1. vanadium aluminium carbide (P63/mmc, #194), V_C–N complex, N adjacent to 6 V: r²SCAN (remark: not checked against measurements) binding energy Eb between the vacancy and the N interstitial (zero-point vibrations omitted, positive if binding is favourable) 3.12 eV, Eb of interstitial N to the vacancy (with ZPE, Eb > 0 for attraction) 3.12 eV
2. Os (P63/mmc), free-standing 1.08 nm thick (0001) film, 5 atomic layers, with 7.7 F atoms/nm² adsorbed in an ordered layer on the top face: RPBE on rescaled r2SCAN geometries DOS(EF) normalised by the number of atoms in the conductor 0.890 states/(eV atom)